DFT results

As$_{2}$SrZn$_{2}$ (P$\bar{3}$m1), As interstitial
functional: DFT-HSE06
remark: further charges may be stable
ε(+1/-1) − E$_{v}$: 0.59 eV
E$_{c}$ − ε(+1/-1): 0.56 eV